Simulation summary

formula  system  method  remark  result
a-InGaZnO4  H atom (of a hydroxyl; nearest O at 1.003 and 1.57 Å; its O has Ga at 1.89 Å (which has 4 O), Ga at 1.92 Å (4 O)) at interstitial H (charge -1; as a hydroxyl; nearest metals Ga at 2.3 Å, In at 2.4 Å, Ga at 2.4 Å, Ga at 2.6 Å and In at 3.0 Å)  r²SCAN  such values missed their lab check, which had only other elements; a learned potential made the glass; metals trap two of the electrons, and in HSE06 such forms are almost never as stable as charge +1; includes a lasting rearrangement of the glass  C_Q (e²qQ/h) of ²H 0.178 MHz; electric field gradient asymmetry parameter 0.10
otherwise hydrogen-covered silicon (110) surface  reaction PH2C(CH3)3(g) → PHC(CH3)3* + H* (dissociative adsorption) at two bonded surface atoms (bare Si and bare Si), in-plane supercell area 1.25 nm²  r2SCAN+rVV10  -  zero-point vibrational contribution to the activation energy out of the adsorbed precursor state -0.11 eV; zero-point energy correction to the transition-state energy relative to the separated reactants -0.06 eV; ZPE shift of the initial-state adsorption energy (before reaction) 0.05 eV; zero-point energy correction to the reaction energy from the separated reactants to the product 0.01 eV